Calculated properties

ωB97M-V//ωB97X-D3(BJ) run on gaseous Al(allyl), name: (allyl)aluminium (remark: not checked against measurements) finished: first vertical ionization energy = 8.16 eV, first adiabatic ionization energy (cation relaxes to a rearranged structure) = 7.52 eV
HSE06 on r2SCAN geometries run on amorphous 2:1:1 indium-gallium-zinc oxide, O atom (bonded to 2 In and 1 Ga; 2.96 Å from the defect) at an O vacancy holding one H (charge -1; as H on metal; the missing O was bonded to 4 In; nearest metals In at 1.9 Å, In at 2.4 Å, In at 2.7 Å, In at 2.9 Å and In at 3.5 Å) (remark: such values missed their lab check; a learned potential made the glass; it may ionize in a larger cell; metals trap two of the electrons, and in HSE06 such forms are almost never as stable as charge +1) finished: nuclear quadrupole coupling constant C_Q of ¹⁷O = 6.09 MHz
RPBE + a Boltzmann size-effect model run on LuGa3 (Pm-3m), averaged over orientations, single crystal with fully diffuse surfaces (remark: not checked against measurements; its bulk resistivity comes from a calculation that missed its lab check) finished: resistivity at 295 K for a film thickness of 5 nm = 23.5 μΩ·cm, resistivity at 295 K for a film thickness of 10 nm = 18.8 μΩ·cm, resistivity at 295 K for a film thickness of 20 nm = 16.4 μΩ·cm, resistivity at 295 K for a film thickness of 50 nm = 15.0 μΩ·cm
r2SCAN+rVV10 run on initially bare bixbyite In2O3(111), after replacing 5.1 O per nm² by 2 Br each, 1.78 nm² cell (remark: a rebuilt layer, which a real surface needn't reach; from a provisional projection) finished: mean ICOHP in the starting surface of the indium–oxygen back bonds that remain intact, surface In subsequently bonded to 1 added Br = -3.58 eV, final-state average ICOHP of the unbroken back bonds to O of surface In atoms having 1 added Br neighbours = -3.60 eV
harmonic transition-state theory on RPBE//rev-vdW-DF2 run on the reaction AlH2(EtCp)* → AlH2* + (EtCp)* on Al/Ir-terminated IrAl(110) (remark: the path may rise further; only an estimate, as no saddle converged) finished: log10 of the reactive uptake coefficient per gas-surface collision at T = 300 °C = 0.0
scalar-relativistic r2SCAN run on two-atom system of uncharged F and Hg in free space, CM-frame energies, classical scattering off the repulsive wall of the lowest electronic state found (remark: not checked against measurements) finished: diffusion cross section at 100 eV = 3.37 Å², diffusion cross section at 300 eV = 2.05 Å², diffusion cross section at 1000 eV = 1.06 Å², diffusion cross section at 3000 eV = 0.519 Å²
RPBE//rev-vdW-DF2 run on dissociation of adsorbed AlH3Cl into adsorbed AlH2Cl and H on Mo(110) (remark: a bond is so stretched that an adsorbate may be little more than its pieces; the program warned about an electronic state; the barrier may be too low, as DFT didn't follow the whole path) finished: activation barrier relative to the adsorbed reactant = 0.45 eV
r²SCAN run on Ag at the coincidence-site interface formed by Cu(111) and 3C-SiC(-1-1-1) with C termination, one solute atom per 0.72 nm², with SiC strained -1.4% and -1.4% to fit a 13:9 surface-cell match at 13.9° rotation (remark: not checked against measurements; an idealized interface, with no sites tried inside the SiC) finished: free-surface segregation energy in copper, solute on the Cu fracture surface, referenced to a bulk substitutional site (negative if bound) = -0.58 eV
transition-state theory on rev-vdW-DF2//r2SCAN+rVV10 run on amorphous SiO2 surface with an OH density of 4.1 nm⁻², reaction O-H* + Ru(EtCp)2 → O-Ru(EtCp)* + EtCpH (Ru(EtCp)2 = bis(ethylcyclopentadienyl)ruthenium) at a full inhibitor layer of benzotriazole (bound by benzotriazole + OH* → C6H4N3* + H2O; 2.1 per nm²), 1.45 nm² periodic slab, gas held at 10 Pa (remark: not checked against measurements; an unconfirmed saddle; one patch of a glass that a learned potential made; the separated products may be too high; the slab has a lower form; with estimated vibrations) finished: log10(r_net / s⁻¹) per site at 150 °C, competing reactions neglected = -22.1, log10(r_net / s⁻¹) per site at 250 °C, competing reactions neglected = -18.5, log10(r_net / s⁻¹) per site at 350 °C, competing reactions neglected = -16.0
r2SCAN+rVV10 run on hydroxylated m-ZrO2(-111) with 4.5 bridging OH/nm², reaction [C6H5N]H* + Ru(EtCp)2 → [C6H5N]Ru(EtCp)* + EtCpH (Ru(EtCp)2 = bis(ethylcyclopentadienyl)ruthenium) at a full inhibitor layer of aniline (bound by aniline + OH* → C6H6N* + H2O; 2.3 per nm²), less one molecule per cell,, supercell area of 1.33 nm² (remark: not checked against measurements) finished: E_TS − E(separated reactants) = 1.81 eV, transition-state energy relative to the adsorbed state = 3.00 eV, reaction energy with the products still adsorbed, referenced to the separated reactants = 1.22 eV, reaction energy from the separated reactants to the separated products = 0.94 eV
r2SCAN-D4//PBE0-D3(BJ) run on gas-phase reaction CH3CH2CH2CH2CH3 → CH3CH2CH2CHCH2 + H2 (remark: not checked against measurements) finished: ΔH_r(T = 298 K) = 132.4 kJ mol⁻¹
HSE06-D3(BJ) on r2SCAN+rVV10 geometries run on one S atom on unsupported monolayer graphene containing a six-atom ring vacancy with substitutional O at its 6 edge sites (remark: r2SCAN+rVV10 missed the one such barrier measured; partly strain, at r2SCAN+rVV10's lattice constant) finished: E(TS) − E(sheet) − E(free atom) for passage through the sheet = 0.05 eV
PBEsol on HSE06 geometries run on SiO2 on Si(001), model's 109 Si atoms bonded to four Si in the Si in a stack (remark: atoms' shifts narrowly missed their lab check; one small model of the interface; the frozen core made Si's shifts 12% too large in test molecules) finished: site-averaged Si 2p XPS binding energy shift from the mean peak position inside the Si (initial-state approximation) = -0.03 eV, lowest initial-state Si 2p BE shift with respect to the average line position in the Si interior = -0.49 eV, Si 2p ΔBE_max (initial state, vs. Si-interior mean) = 0.27 eV
HSE06 ΔSCF on r2SCAN+rVV10 geometries run on hydroxyl-covered monoclinic HfO2(-111) with OH densities of 2.3 nm⁻² (terminal) and 2.3 nm⁻² (bridging), Hf atom (in C7H11HfN; bonded to N and 5 C, and to 4 O of the surface) of the adsorbed product of the step O-H* + O-Hf(C5H5)(NMe2)2* → (O)2Hf(C5H5)(NMe2)* + HNMe2 (earlier: HfCp(NMe2)3 binds at O-H and loses NMe2 as HNMe2), areal coverage of 0.76 per square nanometer (remark: its lab check passed, but had no case like this; its calibration, in a metal, may not carry over; the product may have lower forms; less sure for a transition metal in a compound) finished: Hf 4f7/2 core-level binding energy (CLBE, from the surface's pre-adsorption vacuum level, aligned to one measured peak) = 20.77 eV
LDA run on samarium-doped Hf0.5Zr0.5O2 in the polar Pca2_1 phase, Sm on 6.25% of cation sites with compensating V_O on 1.56% of O sites, no applied stress, Hf15Zr15Sm2O63 quasirandom supercell (one configuration), homogeneous reversal via polar-spacer layer interchange (remark: the same calculation in r2SCAN+rVV10 missed its lab check; real films switch at far lower fields) finished: intrinsic E_c from the steepest slope of the path (forward) = 9.8 MV/cm, ideal coercive field from the steepest point of the switching energy profile, backward = 6.7 MV/cm
r2SCAN+rVV10 run on otherwise H-terminated 4H-SiC(0001), reaction CH3* → CH2* + H* (decomposition of an adsorbed fragment; the group's H moves to a surface Si atom that is two bonds from its site) at two neighbouring top atoms (Si-CH3 and bare Si), surface supercell of 0.98 nm² finished: H-Si bond length of the newly formed bond in the product = 1.49 Å
PBEsol run on polar orthorhombic (Pca21) ZrO2 with Ti on 12.5% of the cation sites, (001) film at 0% biaxial strain, one quasi-random Zr28Ti4O64 cell, single domain, axis 1 the long one and 3 along the polarization as counted from fluorite (remark: not checked against measurements) finished: d33,f along the film normal = -8.09 pm/V
r2SCAN-D4//PBE0-D3(BJ) run on gas-phase reaction SiMe3(CH2Ph) → SiMe3 + CH2Ph finished: bond dissociation enthalpy at 298 K = 301.2 kJ mol⁻¹
HSE06 on r2SCAN geometries run on a-InGaZnO4 obtained at a quenching rate of 3 K ps⁻¹, O atom (bonded to 1 In, 1 Ga and 1 Zn; 2.85 Å from the defect) at an O vacancy holding one H (charge +1; as H on metal; the missing O was bonded to 1 In, 1 Ga and 1 Zn; nearest metals In at 1.7 Å, Ga at 2.1 Å, Zn at 2.2 Å, Zn at 2.8 Å and Ga at 3.0 Å) (remark: such values missed their lab check; a learned potential made the glass) finished: nuclear quadrupole coupling constant C_Q of ¹⁷O = 3.29 MHz
r²SCAN run on Ti-doped antipolar orthorhombic Pbca ZrO2 with 6.25% of the cation sites occupied by Ti, lattice-matched to the polar phase's (001) plane under +1% biaxial strain, own minimum-energy orientation, cation disorder from a single Zr30Ti2O64 SQS (remark: not checked against measurements) finished: shortest pseudocubic lattice parameter = 4.979 Å, intermediate pseudo-cubic cell parameter = 5.103 Å, longest cell edge in the pseudocubic setting = 5.341 Å
LAK ΔSCF on r2SCAN geometries run on amorphous In-Ga oxide (In:Ga = 1:5), Ga atom (with a share of the trapped electrons; neighbours O at 1.88, 1.94, 1.95 and 1.99 Å; nearest metal Ga at 2.81 Å; 2.07 Å from the defect) at an O vacancy holding one H (charge -1; as H on metal; the missing O was bonded to 1 In and 3 Ga; nearest metals Ga at 1.5 Å, Ga at 2.1 Å, Ga at 2.1 Å, In at 2.3 Å and In at 3.5 Å) (remark: not checked against measurements; a learned potential made the glass; metals trap two of the electrons, and in HSE06 such forms are almost never as stable as charge +1; without the cell's charged background, about 0.2 eV higher per unit of positive charge) finished: ΔE_B(Ga 2p) with respect to the pristine-film Ga average = -0.40 eV
optB88-vdW//r2SCAN+rVV10 run on Ge(100)-(2×1), with one H on each dimer atom, reaction PCl3 → PCl2* + Cl*, 1.28 nm² cell (remark: not checked against measurements; other bonds change too) finished: reaction energy with the products still adsorbed, referenced to the separated reactants = -0.11 eV
r2SCAN+rVV10 run on Hf(OiPr)4 adsorbed on TiN(111), with a full layer of NH in the places of the next N, adsorbed without dissociation, 0.68/nm² (remark: an idealized termination) finished: length of the shortest adsorbate-to-surface Hf-N bond = 2.36 Å, shortest hydrogen bond donated by surface N-H groups, H···O distance = 1.76 Å, largest change in d(Hf–O) from the free to the adsorbed molecule = 0.136 Å
RPBE//rev-vdW-DF2 run on dissociation of adsorbed CH3CHCHC into adsorbed CH3CCHC and H on Ru(10-11) finished: activation barrier relative to the adsorbed reactant = 0.56 eV
rev-vdW-DF2 on r2SCAN+rVV10 geometries run on lone Hf atom on a substrate-free h-BN monolayer having a single vacancy at an N site (remark: the same calculation in r2SCAN+rVV10 missed its lab check; the highest hop lies on one face, not in the crossing) finished: saddle-point energy for passing through, measured from the free-atom limit = -1.86 eV, ΔE_TS for passing through the sheet (ref. adatom on pristine sheet) = -1.09 eV
ωB97M-V/SMD//B3LYP-D4 run on hydrolytic Si-O cleavage of SiF3-OB(OH)2 (a cluster representing borosilicate glass) by aqueous acid (H3O⁺), plus 3 explicit H2O, etchant conc. 1 M, proceeding associatively (remark: this method missed its lab check; no saddle was found, so a constrained structure stands in for it; probably too high, as the hydronium must stay beside the bond) finished: electronic energy of the first transition state (Si-O bond formation) relative to the separated reactants = -18.6 kJ mol⁻¹
r2SCAN+rVV10 run on fluorinated monoclinic HfO2(-111), with 18.3 F per nm², reaction Hf(acac)* + F* + Sn(acac)2(g) → Hf(acac)2* + SnF(acac)(g) at a top Hf atom (originally bonded to already come out onto the surface, 6.3 Å from its site, and has 6 F), in a rebuilt form of the surface, 1.31 nm² cell (remark: not checked against measurements; the surface has many rebuilt forms, and lower ones may exist; the surface is metastable, as it has a lower form) finished: energy change on ligand uptake = -0.99 eV
HSE06 run on diamond cubic Si (Fd-3m), Zn on Si's site next to Zn on Si's site, charge -1, spin 1/2, about C2h symmetry, nucleus: Si with 3 Si at 2.33 to 2.36 Å and 1 Zn at 2.38 Å, with the most spin, mean of 4 alike (remark: probably depends on the cell's size) finished: Voronoi spin population of the atom = 0.094 electrons, s-projected spin magnetization within the atom's PAW sphere = 0.005 electrons, net p-electron spin within the atom's projector augmented-wave sphere = 0.041 electrons, integrated d spin density inside the atomic PAW sphere = 0.001 electrons
r²SCAN run on amorphous gallium zinc oxide (1:2 Ga:Zn) with one O replaced by N, charge 0, with N bonded to Zn at 1.95 Å, Zn at 1.98 Å, Zn at 2.02 Å, Zn at 2.05 Å (remark: a learned potential made the glass) finished: net charge on that N (Bader partitioning) = -1.16 e
LDA run on wurtzite AlN with In on 33.3% of the cation sites, (0001) film at +1% biaxial strain, one quasi-random Al32In16N48 cell, lowest unconstrained path found for polarization reversal in 48 formula units (remark: not checked against measurements) finished: transition-state energy for polarization switching, relative to the initial polar state = 90.0 meV per formula unit
ωB97M-V//ωB97X-D3(BJ) run on the gas-phase dissociation LiCl⁻ → Li + Cl⁻ (remark: not checked against measurements) finished: energy change on dissociation at 0 K = 1.68 eV
optB88-vdW//rev-vdW-DF2 run on O adatom on acetylacetonate-covered Ir(111) (1.9 ligands nm⁻²), 1.61 nm² cell, acac: acetylacetonate (remark: the same calculation in rev-vdW-DF2 missed its lab check on clean surfaces) finished: formation energy (reference species: H2O(g), H2(g)) = 0.38 eV